First-principles data

Compound; Space group; Functional; Wavelength of the dip in reflectivity [nm]; Reflectivity at the bottom of the spectral dip [%]
Ti3Fe2Ag; P4/mmm; r2SCAN; 430; 48
NbFe4Ni; F-43m; r2SCAN; 410; 48
antiperovskite Sc3InN; Pm-3m; r2SCAN; 570; 43
BaAu2SbAs; P2_1/m; r²SCAN+rVV10; 690; 39
TaMnFe4; F-43m; r2SCAN; 720; 58
La3Ga2Ge3; I4cm; r2SCAN; 630; 49
WRh2Zn; P4/mmm; r2SCAN; 520; 55
Ba2InPbP; P2_1/m; r²SCAN+rVV10; 410; 34
PdTe; Fm-3m; r2SCAN; 440; 35
Y2CuAl3; P3m1; r2SCAN; 460; 39
Ni3Ga2Al; P4/mmm; r2SCAN; 620; 35
Sc5Ni2; Ibam; r2SCAN; 520; 47
SrMg2In4; I4/mmm; r2SCAN; 700; 68
Sc3As2Te; P6_3/mmc; r2SCAN; 610; 32
Hf3Zr3CuSb2; P-62m; r2SCAN; 630; 48
LaYRhPd; Amm2; r2SCAN; 410; 44
TiV5Mo6; Immm; r2SCAN; 420; 55
CaRhIn2; Cmcm; r2SCAN; 440; 45
Sr2MgPd4Ge3; P-4m2; r2SCAN; 410; 34
SmAgSi; P-62m; r2SCAN; 620; 46
EuNi2As2; I4/mmm; r2SCAN; 440; 29
Sc8Ni2Rh; C2/m; r2SCAN; 450; 45
Sr2ZnPtO6; R-3; r2SCAN; 550; 9
PrGa6; P4/nbm; r2SCAN; 470; 62
NbSe2; R-3m; r²SCAN+rVV10; 470; 20
GdPt2; Fd-3m; r2SCAN; 520; 57
NiCuSn; P4_2/mmc; r2SCAN; 580; 42
Mg3Pd2Zn2Ga4; P-3m1; r2SCAN; 580; 58
Ca2Ni4SnSb3; P-4m2; r2SCAN; 480; 32
LaAsSe; Cmce; r²SCAN+rVV10; 420; 33
YRu2RhC; P4/mmm; r2SCAN; 670; 46
Zn3In; Cmcm; r2SCAN; 740; 77